{"formula": "PbCaLi", "sg": "P-6m2", "xc": "DFT-PBEsol", "lowest optical-branch frequency at the BZ center (negative for an imaginary mode) [cm^-1]": 49.88}
{"formula": "NiV2", "sg": "Fm-3m", "case": "under an applied pressure of 12 GPa", "xc": "PET-OMat-S (machine-learned potential)", "lowest optical-branch frequency at the BZ center (negative for an imaginary mode) [cm^-1]": 252.2}
{"formula": "Zr2CaBaO6", "sg": "Amm2", "xc": "MACE-MPA-0 (machine-learned potential)", "lowest optical-branch frequency at the BZ center (negative for an imaginary mode) [cm^-1]": -93.04}
{"formula": "Ga6P3As2Sb", "sg": "P3m1", "xc": "PET-OMAD-S (machine-learned potential)", "lowest optical-branch frequency at the BZ center (negative for an imaginary mode) [cm^-1]": 33.58}